Simulation summary

Within r²SCAN+rVV10, TlRuBr6 [C2/m] is found to have a calculated band-gap energy of 0.36 eV.

Ba4Hf3O10 [I4/mmm, tetragonal] was studied in GW (G₀W₀@r²SCAN), where its calculated band-gap energy equals 5.74 eV.

ScIn(AsO4)2 [I-4m2, tetragonal] was studied in HSE, where its calculated band-gap energy equals 4.86 eV.

Y2PdIn3 [Pmm2, orthorhombic] was studied in r²SCAN, where its calculated band-gap energy equals 0.00 eV.

Na15SnGe8P [Cmcm] was studied in HSE, where its calculated band-gap energy equals 0.22 eV.

CaCu3Ga2Ru2O12 [Pn-3] was studied in HSE, where its calculated band-gap energy equals 1.83 eV.

Within HSE, CsZnUTe3 [Cmcm] is found to have a calculated band-gap energy of 1.29 eV.

Within HSE, Mg4SnSi [P4/mmm] is found to have a calculated band-gap energy of 0.27 eV.

Ce2AuP2O [P-1, triclinic] was studied in HSE, where its calculated band-gap energy equals 0.37 eV.

Within r²SCAN+rVV10, Ra5SnI5 [C2/m] is found to have a calculated band-gap energy of 0.00 eV.

Ag(C8H6ON4S)(PF6) [Cm] was studied in HSE, where its calculated band-gap energy equals 2.68 eV.

Na3Ba2SrBiSb2 [Amm2, orthorhombic] was studied in HSE, where its calculated band-gap energy equals 1.35 eV.

Li2PuBr6 [P-31m] was studied in HSE, where its calculated band-gap energy equals 2.17 eV.

Within HSE, TlAlThS4 [P21/m, monoclinic] is found to have a calculated band-gap energy of 3.06 eV.

Within HSE, RuPdPt6 [P4/mmm, tetragonal] is found to have a calculated band-gap energy of 0.00 eV.

C7H10N2O6 [C2/c, monoclinic] was studied in HSE, where its calculated band-gap energy equals 6.34 eV.

Within r²SCAN, CaP7 [P21/c, monoclinic] is found to have a calculated band-gap energy of 1.19 eV.

Within r²SCAN, HfAsTe [Immm, orthorhombic] is found to have a calculated band-gap energy of 0.00 eV.

Within r²SCAN, NiPd6Au [P4/mmm] is found to have a calculated band-gap energy of 0.00 eV.

La2Cu5Al12 [R-3m, rhombohedral] was studied in r²SCAN, where its calculated band-gap energy equals 0.00 eV.

Within HSE, Ag5AtF4 [C2/m] is found to have a calculated band-gap energy of 0.33 eV.

NaTiSnCl6 [C2/c] was studied in HSE, where its calculated band-gap energy equals 2.55 eV.

Within HSE, Ac2FePuO8 [P-1] is found to have a calculated band-gap energy of 2.11 eV.

Within HSE, DySnF7 [P21] (remark: 4f levels left out) is found to have a calculated band-gap energy of 7.45 eV.